{"formula": "a-InGaZnO4 (low density, 5.53 g/cc)", "case": "O atom (bonded to 2 In, 1 Ga and 1 Zn; 3.68 Å from the defect) at interstitial H (charge -1; as a hydroxyl; nearest metals In at 2.6 Å, Ga at 2.6 Å, Ga at 3.1 Å, In at 3.3 Å and Ga at 3.4 Å)", "xc": "LAK on r2SCAN geometries", "remark": "such values missed their lab check; a learned potential made the glass; metals trap two of the electrons, and in HSE06 such forms are almost never as stable as charge +1", "¹⁷O quadrupole coupling C_Q (eQV_zz/h) [MHz]": -2.25}